{"formula": "orthorhombic CuSiSO₂", "sg": "Pmc2₁", "case": "at 4 GPa", "xc": "HSE06+D3(BJ)", "remark": "doubtful: it relaxed to a cell whose proportions differ from the given one's by over 8%", "net magnetic moment [μB per atom]": 0.2}
{"formula": "cubic Ti₄N", "sg": "Pm3̄m", "case": "with the lattice vectors of Zr₄N", "xc": "WC", "net magnetic moment [μB per atom]": 0.0}